Calculations on Pt2Ru2GeSi3 (Pm, #6) with WC (remark: doubtful) yield a D(E) averaged from about 0.2 eV below to about 0.2 eV above EF of 0.122 states/eV per atom.